Computed values

1. Mg₃Gd (space group Fm3̄m, cubic), gadolinium-site calcium, sublattice concentration 1/8: DFT (r2SCAN) (remark: not the ground state) substitution energy 0.00 eV
2. Sc3GeS2 (space group P-3m1), Co substituting for Ge, 1 in 4: r2SCAN+rVV10 substitution energy 2.66 eV